First-principles data

## a-InGaZnO4 model prepared by cooling at 3 K/ps, Ga atom (bonded to 4 O; 2.33 Å from the defect) at interstitial H (charge -1; as a hydroxyl; nearest metals Zn at 2.3 Å, Ga at 2.3 Å, In at 2.5 Å, Ga at 2.8 Å and In at 2.8 Å)
HSE06 on r2SCAN geometries results
remark: such values missed their lab check; a learned potential made the glass; it may ionize in a larger cell; metals trap two of the electrons, and in HSE06 such forms are almost never as stable as charge +1; the sign means little, as η is near 1
⁷¹Ga QCC (C_Q): 11.9 MHz